Q: What does r²SCAN give for AlZr₃N₅ in #12?
A: The calculated smallest direct band-gap energy Eg,dir is 1.29 eV.

Q: What does r²SCAN+rVV10 give for BiTeS₄ in #129?
A: The volume per atom is 23.9 Å3/atom.

Q: What does r²SCAN give for MgGa2SiO6 in Cmcm?
A: The magnetic moment per atom is 0.00 Bohr magnetons per atom.

Q: What does r²SCAN give for the (10-11) surface of Hf3TaSb4 in R3?
A: The surface energy σ is 1.06 J/m².

Task: estimate the r²SCAN+rVV10 result for XeBr₂ (xenon dibromide) in #51.
Answer: calculated energy band gap 1.76 eV

Task: estimate the r²SCAN+U result for NaFe3O5 in Pnnm.
Answer: calculated smallest direct band-gap energy Eg,dir 1.55 eV

Q: What does HSE give for kesterite copper zinc silicon sulfide?
A: The calculated smallest direct band-gap energy Eg,dir is 2.99 eV.
Experimentally, Cu2ZnSiS4 (wurtz-stannite, Pmn21) has a smallest direct gap of 3.32 eV (300 K).

Task: estimate the r²SCAN+rVV10 result for TiPdSb in F-43m (remark: the magnetic order is undecided).
Answer: max. atomic moment 0.86 μ_B, saturation magnetization 0.00 T, Fermi-level spin polarization magnitude 0.00 % and min(E_non-FM) − EFM -2 meV per magnetic atom

Task: estimate the r²SCAN+rVV10 result for MgNiFeSnSe₄ in #28.
Answer: volume per atom 21.8 Å3/atom

Task: estimate the r²SCAN result for CuNiF8 in Imm2.
Answer: compression modulus 55 GPa

Task: estimate the r²SCAN result for Ba₂NiPdO₄ in #11.
Answer: magnetic moment per atom 0.00 Bohr magnetons per atom

Task: estimate the r²SCAN result for the (101) surface of ScTi4Mn2 in I4/mmm.
Answer: surface energy σ 1.74 J/m²

Q: What does GGA-PBEsol give for ScB (scandium monoboride) in #166?
A: The calculated energy band gap is 0.00 eV.

Task: estimate the r²SCAN+U result for Bi₂CoMnO₆ in #146.
Answer: shear modulus 51 GPa and elastic modulus (E) 134 GPa

Task: estimate the r²SCAN result for RbNaCoMnSe₃ in #2.
Answer: volume per atom 26.8 Å3/atom

Task: estimate the r²SCAN+U+rVV10 result for K₄Mg₂OsTaO₆F₆ in #139.
Answer: ΔEf -2.90 eV atom⁻¹